Computed values

Within BEEF-vdW, Nb incorporated on the Pd sublattice in TiPd2 (I4/mmm) (1 out of 18) is found to have a density of states within about 0.4 eV of the Fermi level of 0.778 states/eV per atom.
A neutral Ta-on-Ni antisite in Ta2V3Ni (R-3m) (calculated in a cell of 24 atoms) was studied in HSE, where its density of states within about 0.4 eV of the Fermi level equals 0.676 states/eV per atom.
Within r2SCAN+SOC, a (110) slab of TiSnS3Se (Imm2) (5.0 Å thin film) (remark: doubtful: it includes the strain energy of another functional's geometry) is found to have a surface energy of 0.4 J/m2.
A (100) slab of MnFe3Co2 (Cmmm) (7.9 Å thin film) was studied in r2SCAN+rVV10, where its work function equals 4.7 eV.
WRh2Co (Ama2) was studied in PET-OMat-S (machine-learned potential), where its lowest optical phonon at the zone centre (negative if imaginary) equals 97.29 cm⁻¹.
Within r²SCAN, a (010) slab of YO2 (C2/m) (5.6 Å thin film) is found to have a surface energy of 1.5 J/m2.
Within HSE, a neutral O vacancy defect (site 8 of 8) in ScAlNb2O8 (Cm) (calculated in a cell of 36 atoms) is found to have a calculated widest gap near the Fermi level of 3.190 eV and a calculated gap between filled and empty levels of 1.776 eV.
The (110) surface of Pd3NiCu2 (P4/mmm) (8.3 Å film) was studied in HSE (remark: doubtful: it includes the strain energy of another functional's geometry), where its surface energy equals 1.1 J/m2.